Calculated properties

Q: What does BEEF-vdW give for BaSr$_{2}$Lu$_{2}$O$_{5}$Te [I4mm, tetragonal]?
A: The excess enthalpy over a mechanical mixture of P4/mmm Sr$_{3}$Lu$_{2}$O$_{5}$Te and P4/mmm Ba$_{3}$Lu$_{2}$O$_{5}$Te is -6.279 meV/atom.